We ran rev-vdW-DF2 on SiH2Cl2(ads) → SiHCl2(ads) + H(ads) on TaSi2(10-12) (Si termination, Cl precoverage 9.2 nm⁻²) (surface cell area 1.53 nm²) (remark: this method missed its lab check on clean surfaces' barriers; the layer has a lower arrangement that the search missed; the barrier may be too high, as the path starts above the reactants' lowest state; the surface itself rearranges; counts from the reactant's rearranged layer; the top may be too high, as its layer is in a higher form than the reactant's; may include a further rebuilding of the surface; the layer is metastable) and found that its energy of the transition state relative to the gas-phase reactant is 2.12 eV.
When the surface reaction MoCl5* → MoCl4* + Cl* over Si-terminated Mo3Si(110) with a preadsorbed Cl density of 7.4 per nm² (surface cell area 1.35 nm²) is calculated with RPBE//rev-vdW-DF2 (remark: the layer rearranges into a higher form than its reference, and a lower one may exist), the energy of the transition state relative to the gas-phase reactant is 3.29 eV.
When the reaction Ru(C6H6)(chd)* → Ru(cyclo[CH2CHCHCHCHCH])(C6H6)* + H* on Ru(10-15) precovered with 1.2 chd per nm² (1.69 nm² cell, chd: 1,3-cyclohexadiene) is calculated with RPBE//rev-vdW-DF2 (remark: DFT didn't follow the whole path), the energy of the transition state relative to the gas-phase reactant is 0.37 eV.
We ran r²SCAN+rVV10//rev-vdW-DF2 on the surface reaction SiH3CH3_ads → CH3_ads + SiH3_ads over Pt(111) (remark: the same calculation in rev-vdW-DF2 missed its lab check; it probably has a faster way to split; only an estimate, as no saddle converged; a reactant or product has no intact minimum) and found that its energy of the transition state relative to the gas-phase reactant is -0.28 eV.
When the reaction SiCl4* → SiCl3* + Cl* on Ni/Si-terminated NiSi(111) precovered with 1.7 CH2CHCH2 per nm² (1.16 nm² cell) is calculated with RPBE//rev-vdW-DF2 (remark: DFT didn't follow the whole path), the energy of the transition state relative to the gas-phase reactant is 1.11 eV and the energy of the transition state less that on the clean surface, both relative to the gas is 0.06 eV.
When the reaction Rh(C2H4)2(Cp)* → Rh(C2H4)2* + (Cp)* on Rh(211) precovered with 7.3 CO per nm² (surface cell area 1.78 nm²) is calculated with optB88-vdW//rev-vdW-DF2 (remark: the same calculation in rev-vdW-DF2 missed its lab check on clean surfaces' barriers; only an estimate, as no saddle converged; the top lies below the separated reactants or products), the energy of the transition state relative to the gas-phase reactant is -1.50 eV.
We ran RPBE//rev-vdW-DF2 on the formation of NiCl* and Cl* from NiCl2* on the Al/Ni-terminated NiAl(110) slab with C2H5 preadsorbed at a surface density of 5.3 nm⁻² (surface cell area 0.94 nm²) (remark: the layer has a lower arrangement that the search missed; the saddle has no imaginary mode on a rigid slab; counts from the reactant's rearranged layer; the top may be too high, as its layer is in a higher form than the reactant's) and found that its energy of the transition state relative to the gas-phase reactant is -0.33 eV and its energy of the transition state less that on the clean surface, both relative to the gas is 1.30 eV.
When Mo(CO)6* → Mo(CO)5* + CO* on Mo(321) precovered with 10.8 H atoms/nm² (lateral cell area: 1.67 nm²) is calculated with optB88-vdW//rev-vdW-DF2 (remark: the same calculation in rev-vdW-DF2 missed its lab check on clean surfaces' barriers; the saddle has no imaginary mode on a rigid slab), the energy of the transition state relative to the gas-phase reactant is -3.04 eV.